Simulation summary

diamond cubic Si, Sn–H complex (Sn_Si–H_i), charge 0, spin 1/2, about C3v symmetry, nucleus: Si with 4 Si at 2.34 to 2.36 Å and 1 H at 2.69 Å, 3.84 Å from the atom with the most spin, mean of 3 alike by r2SCAN on HSE06 geometries (remark: this charge is never the stable one; sensitive to the k-mesh) => site spin magnetisation (Voronoi-cell integration) 0.035 electrons